Simulation summary

crystal & system & functional & remark & shortest Pd–Pd bond length [Å] & length of the longest palladium–palladium bond [Å] & surface–adsorbate Pd–Cl bond length [Å] & surface–adsorbate Pd–Mo bond length [Å] \\
\hline
bare (111)-oriented palladium surface & surface Pd atom (bonded to 9 Pd, and to Cl and Mo of the adsorbate; 0.1 Å above the adsorbate-free surface's top heavy atom) beside the adsorbed product of the step MoO2Cl2 → MoO2Cl* + Cl*, coverage 0.95 per nm² & r2SCAN+rVV10 & the product may have lower forms & 2.73 & 2.84 & 2.60 & 2.78 \\